[r²SCAN] Ta substituting for Si at the (011) twin boundary in C54 TiSi2, 3.53 solute atoms per nm², with a the shortest axis and c the longest: nearest-neighbour Ta–Si spacing (minimum) = 2.49 angstrom, nearest-neighbour Ta–Ti spacing (minimum) = 2.63 angstrom, q_Bader(Ta solute) = 0.35 e, solute-induced expansion normal to the boundary (relative to the clean boundary) = 0.22 angstrom